| compound | case | functional | remark | initial-state chemical shift of the O 1s binding energy from its mean in the defect-free film [eV] | change in the atom's initial-state O 1s binding energy on introducing the defect [eV] |
|---|---|---|---|---|---|
| reduced-density amorphous InGaZnO$_{4}$ (ρ = 5.53 g cm⁻³) | O atom (bonded to 1 In, 1 Ga and 2 Zn; 3.08 Å from the defect) at an O vacancy holding two H (charge +2; as one H on metal and a hydroxyl; the missing O was bonded to 2 In, 1 Ga and 1 Zn; nearest metals Ga at 1.7 Å, Zn at 2.0 Å, In at 2.6 Å, In at 2.9 Å and Ga at 3.1 Å) | r²SCAN | not checked against measurements; a learned potential made the glass; without the cell's charged background, about 0.2 eV higher per unit of positive charge; with the core hole its sign may differ | 0.63 | 0.09 |